Calculated properties

crystal & space group & case & theory & remark & result \\
\hline
CaO$_6$Sc$_2$Si & Cc, No. 9 & lattice parameters set to CaAl$_2$SiO$_6$ values & GGA-PBEsol & doubtful & effective mass of electrons 2.83 m_0 \\
CdCl$_6$CsIn & P312, No. 149 & - & GW (G0W0 from r²SCAN) & - & calculated direct band gap 6.403 eV \\